First-principles data

Formula; Case; Theory; Remark; Single-point removal energy of neutral HfF5 with no geometry optimization [eV]
rearranged form of amorphous HfO2 with F, then modified (O replaced by 2 F: 3.3 per nm²); recoil ejection of HfF5 from the surface, kick along the outward normal to the group HfF5 as a whole with ligands that it shared with its neighbours, which has 1 Hf-O, 1 Hf-F and 4 F-Hf bonds to the surface and whose Hf lies 2.21 Å below the highest atom, 1.19 nm² cell at 0 K; RPBE on r²SCAN geometries; "not checked against measurements; a learned potential made the glass"; 11.24